First-principles data

PBE gives L12 LaPb₃ (remark: doubtful) an average Fermi velocity of 4.849 10⁵ m/s. PBEsol gives γ′-Co₃Ti an average Fermi velocity of 2.420 10⁵ m/s and a highest spin moment of any atom of 1.110 μB. PBEsol predicts that Au₂Pd in I4/mmm, no. 139 has an average Fermi velocity of 8.268 10⁵ m/s. PBEsol predicts that delafossite PdCoO2 in R-3m (remark: doubtful) has an average Fermi velocity of 4.995 10⁵ m/s.